Calculated properties

r²SCAN with HSE06 band edges run on anatase (TiO2), La_Ti defect, at the chemical-potential limit giving the lowest formation energy, Δμ(La) = -8.42 eV, Δμ(Ti) = -7.8 eV (elemental references) (remark: not converged with the cell's size; not checked against measurements) finished: formation energy with Fermi level at valence band top (charge +3) = 1.51 eV, formation energy with Fermi level at valence band top (charge +2) = 3.47 eV, formation energy with Fermi level at valence band top (charge +1) = 3.73 eV, formation energy with Fermi level at valence band top (charge 0) = 4.74 eV, formation energy with Fermi level at valence band top (charge -1) = 5.80 eV, formation energy with Fermi level in mid gap = 3.99 eV
r²SCAN with HSE06 band edges + a polaron self-interaction correction run on α-Si3N4 (P31c), La on Si's site, on the 6c site with 4 N neighbours at a mean 1.74 Å, in the growth that favours it most, with chemical potentials relative to the elements of -3.27 eV for La and -1.6 eV for Si (remark: not converged with the cell's size; not checked against measurements) finished: formation energy with Fermi level at valence band top (charge 0) = 4.94 eV
hybrid DFT (HSE06) run on o-HfO2 (Pca21, No. 29), Ta_i defect, each chemical potential set to the energy per atom of the pure element (remark: a lower state may be missing; an unsure finite-size correction; a hybrid suits this metal reservoir poorly; not checked against measurements) finished: formation energy with Fermi level at valence band top (charge +5) = -10.23 eV
r²SCAN with HSE06 band edges run on cubic AlP, Mo_i defect, dopant-favourable growth limit, μ_Mo − μ_Mo(elemental) = -0.32 eV (remark: a lower state may be missing; not checked against measurements) finished: formation energy with Fermi level at valence band top (charge +2) = 1.21 eV, formation energy with Fermi level at valence band top (charge +1) = 1.86 eV, formation energy with Fermi level at valence band top (charge 0) = 3.12 eV, formation energy with Fermi level in mid gap = 3.00 eV
r²SCAN with HSE06 band edges run on periclase (MgO), Sn_Mg defect, at the chemical-potential limit giving the lowest formation energy, Δμ(Sn) = 0 eV, Δμ(Mg) = -3.1 eV (elemental references) (remark: an unsure finite-size correction; not checked against measurements) finished: formation energy with Fermi level at valence band top (charge +2) = -4.91 eV, formation energy with Fermi level in mid gap = 1.62 eV
hybrid DFT (HSE06) run on Si2ON2 (Cmc21, No. 36), Al_i defect, each chemical potential set to the energy per atom of the pure element (remark: a lower state may be missing; not checked against measurements) finished: formation energy with Fermi level at valence band top (charge -3) = 20.21 eV
r²SCAN+rVV10 with HSE06 band edges run on 3R-MoS2, Zn_Mo defect, at the chemical-potential limit giving the lowest formation energy, Δμ(Zn) = -1.95 eV, Δμ(Mo) = -2.97 eV (elemental references) (remark: not converged with the cell's size; not checked against measurements) finished: formation energy with Fermi level at valence band top (charge +1) = 4.37 eV
r²SCAN with HSE06 band edges run on zinc-blende GeSi, Hf_Si defect, at the chemical-potential limit giving the lowest formation energy, Δμ(Hf) = -1.72 eV, Δμ(Si) = 0 eV (elemental references) (remark: the defect may not keep this charge in a larger cell; not checked against measurements) finished: formation energy with Fermi level at valence band top (charge +2) = 4.12 eV, formation energy with Fermi level at valence band top (charge -2) = 6.77 eV
r²SCAN with HSE06 band edges run on HfZrO4 (Cmmm, No. 65), Si_Zr defect, at the chemical-potential limit giving the lowest formation energy, Δμ(Si) = -7.11 eV, Δμ(Zr) = -9.04 eV (elemental references) (remark: the host itself is unstable; the chemical potentials are unsure; not checked against measurements) finished: formation energy with Fermi level at valence band top (charge +2) = 1.21 eV, formation energy with Fermi level at valence band top (charge 0) = 2.30 eV, formation energy with Fermi level in mid gap = 2.30 eV
r²SCAN+rVV10 with HSE06 band edges run on In4AsP3 (P-43m, No. 215), Zn_i defect, atomically ordered alloy, growth limit most favourable to defect formation, zinc chemical potential of 0 eV measured from the element (remark: a lower state may be missing; not checked against measurements) finished: formation energy with Fermi level at valence band top (charge +2) = -0.01 eV, formation energy with Fermi level at valence band top (charge +1) = 1.04 eV, formation energy with Fermi level in mid gap = 1.14 eV
r²SCAN with HSE06 band edges run on tetragonal BaTiO3 (P4mm), Sn on Ba's site, in the growth that favours it most, with chemical potentials relative to the elements of 0 eV for Sn and -4.07 eV for Ba (remark: the perfect host is probably unstable at 0 K; not checked against measurements) finished: formation energy with Fermi level at valence band top (charge +2) = -2.47 eV, formation energy with Fermi level at valence band top (charge +1) = -1.03 eV, formation energy with Fermi level at valence band top (charge 0) = 0.64 eV, formation energy with Fermi level in mid gap = 0.62 eV
r²SCAN with HSE06 band edges run on cubic SrTiO3, Ga_Ti defect, at the chemical-potential limit giving the lowest formation energy, Δμ(Ga) = -3.88 eV, Δμ(Ti) = -8.87 eV (elemental references) (remark: not checked against measurements) finished: formation energy with Fermi level at valence band top (charge +1) = 1.14 eV, formation energy with Fermi level at valence band top (charge -1) = 1.68 eV, formation energy with Fermi level in mid gap = 0.02 eV
r²SCAN with HSE06 band edges + a hydrogenic model with r²SCAN's band mass run on C40 MoSi2, Sb_Si defect, at the chemical-potential limit giving the lowest formation energy, Δμ(Sb) = 0 eV, Δμ(Si) = -0.49 eV (elemental references) (remark: an unsure finite-size correction; not checked against measurements) finished: formation energy with Fermi level at valence band top (charge 0) = 2.75 eV
hybrid DFT (HSE06) run on m-ZrO2, Mn_i defect, each chemical potential set to the energy per atom of the pure element (remark: a lower state may be missing; a hybrid suits this metal reservoir poorly; not checked against measurements) finished: formation energy with Fermi level at valence band top (charge 0) = 3.48 eV, formation energy with Fermi level at valence band top (charge -1) = 8.34 eV
r²SCAN with HSE06 band edges run on normal spinel MgAl2O4, Mo_Mg defect, at the chemical-potential limit giving the lowest formation energy, Δμ(Mo) = 0 eV, Δμ(Mg) = -3.05 eV (elemental references) (remark: an unsure finite-size correction; not checked against measurements) finished: formation energy with Fermi level at valence band top (charge +4) = -7.84 eV, formation energy with Fermi level at valence band top (charge +3) = -6.59 eV
r²SCAN+rVV10 with HSE06 band edges + a hydrogenic model with r²SCAN's band mass run on 2H-WS2, P_S defect, at the chemical-potential limit giving the lowest formation energy, Δμ(P) = -0.39 eV, Δμ(S) = -1.13 eV (elemental references) (remark: not checked against measurements) finished: formation energy with Fermi level at valence band top (charge 0) = 1.19 eV
r²SCAN with HSE06 band edges run on zinc-blende CdS (F-43m, No. 216), Cr_i defect, dopant-favourable growth limit, μ_Cr − μ_Cr(elemental) = -0.35 eV (remark: a lower state may be missing; not checked against measurements) finished: formation energy with Fermi level at valence band top (charge +2) = -1.10 eV, formation energy with Fermi level at valence band top (charge +1) = -0.05 eV, formation energy with Fermi level in mid gap = 1.00 eV
hybrid DFT (HSE06) run on GeAsSe (Pnna, No. 52), B_i defect, each chemical potential set to the energy per atom of the pure element (remark: a lower state may be missing; not checked against measurements) finished: formation energy with Fermi level at valence band top (charge +3) = 0.58 eV, formation energy with Fermi level at valence band top (charge -1) = 3.99 eV
r²SCAN with HSE06 band edges run on diamond cubic Si (Fd-3m), Rh on Si's site, in the growth that favours it most, with chemical potentials relative to the elements of -1.72 eV for Rh and 0 eV for Si (remark: the defect may not keep this charge in a larger cell; not checked against measurements) finished: formation energy with Fermi level at valence band top (charge -2) = 5.09 eV
r²SCAN with HSE06 band edges run on BN (F-43m), La on B's site, in the growth that favours it most, with chemical potentials relative to the elements of -2.55 eV for La and -1.6 eV for B (remark: not converged with the cell's size; an unsure finite-size correction; not checked against measurements) finished: formation energy with Fermi level at valence band top (charge +2) = 13.27 eV
r²SCAN with HSE06 band edges run on wurtzite ZnO (P63mc), Re on Zn's site, in the growth that favours it most, with chemical potentials relative to the elements of 0 eV for Re and -0.82 eV for Zn (remark: the defect may not keep this charge in a larger cell; an unsure finite-size correction; not checked against measurements) finished: formation energy with Fermi level at valence band top (charge +5) = -2.68 eV
r²SCAN with HSE06 band edges run on beta-Ga2O3 (C2/m, No. 12), Sb_Ga defect, 4i lattice site bonded to 6 O, mean bond length 2.00 Å, best-case growth environment, elemental-referenced chemical potentials of 0 eV (Sb) and -1.69 eV (Ga) (remark: not checked against measurements) finished: formation energy with Fermi level at valence band top (charge +2) = -4.75 eV, formation energy with Fermi level at valence band top (charge 0) = 2.24 eV, formation energy with Fermi level in mid gap = -0.56 eV
r²SCAN with HSE06 band edges run on A-type La2O3, Ru_i defect, dopant-favourable growth limit, μ_Ru − μ_Ru(elemental) = 0 eV (remark: a lower state may be missing; an unsure finite-size correction; not checked against measurements) finished: formation energy with Fermi level at valence band top (charge +6) = -5.98 eV, formation energy with Fermi level at valence band top (charge +5) = -5.90 eV, formation energy with Fermi level at valence band top (charge +4) = -4.90 eV
r²SCAN with HSE06 band edges run on Ge-I, Cr_Ge defect, at the chemical-potential limit giving the lowest formation energy, Δμ(Cr) = -0.02 eV, Δμ(Ge) = 0 eV (elemental references) (remark: an unsure finite-size correction; a lower state may be missing; the defect may not keep this charge in a larger cell; not checked against measurements) finished: formation energy with Fermi level at valence band top (charge +1) = 2.78 eV